Simulation summary

Within r2SCAN+rVV10, Li1 Nb2 Se4 (space group P-3m1, no. 164) is found to have a nearest neighbours (Nb–Se) of 2.59 Å and a nearest neighbours (Li–Se) of 2.65 Å.